DFT results

monoclinic Cs₂K₂SnGeF₁₂ (#5) by DFT (LDA) (remark: doubtful: it includes the strain energy of another functional's geometry) → CsKSnF₆–CsKGeF₆ mixing energy (P312 endmembers as reference) 0.843 meV/atom